Computed values

N/CoSi₂(111) (Si-Co-Si trilayer termination) at 8.2 N nm⁻², from the clean surface, surface area of 1.10 nm² per cell
functional: r²SCAN+rVV10
remark: a rebuilt layer, which a real surface needn't reach
mean Bader charge before the modification (lifted surface Si bonded to 1 N of the added atoms): 0.57 e
mean Bader charge after the modification (lifted surface Si bonded to 1 N of the added atoms): 1.03 e
mean length of the intact back bonds to Co before the modification (lifted surface Si bonded to 1 N of the added atoms): 2.306 Å
mean length of the intact back bonds to Co after the modification (lifted surface Si bonded to 1 N of the added atoms): 2.726 Å

F-covered (23.0 per nm²) rearranged C54-TiSi₂(001), starting from the bare surface, surface area of 1.57 nm² per cell
functional: r²SCAN+rVV10
remark: a rebuilt layer, which a real surface needn't reach; r2SCAN+rVV10's magnetism here may be an artefact
mean Bader charge before the modification (surface Ti bonded to 3 F of the added atoms): 1.24 e
mean Bader charge after the modification (surface Ti bonded to 3 F of the added atoms): 1.49 e
mean length of the intact back bonds to Si, Ti before the modification (surface Ti bonded to 3 F of the added atoms): 2.623 Å
mean length of the intact back bonds to Si, Ti after the modification (surface Ti bonded to 3 F of the added atoms): 2.610 Å